Simulation summary

Pt2Si (diplatinum silicide) (I4/mmm), complex of a Si vacancy and N at an interstitial site (V_Si–N_i), in a hole beside the vacant site; DFT-r2SCAN (remark: not checked against measurements); formation energy relative to that of off-center N on Si's site: -0.55 eV; formation energy relative to the most stable N site in the extreme Pt-rich limit, where a native defect has zero formation energy: 0.00 eV; formation energy relative to the most stable N site in the extreme Si-rich limit, where a native defect has zero formation energy: 4.46 eV; ΔEf relative to the most stable N site (midpoint chemical potentials): 2.17 eV